Computed values

Zn$_{2}$Al$_{3}$Sb$_{3}$Se$_{2}$ in R3m by HSE06 hybrid DFT -> net magnetic moment μ 0.00 μB per atom
SrHf$_{2}$Se$_{4}$ in P2/m by r²SCAN+rVV10 -> net magnetic moment μ 0.00 μB per atom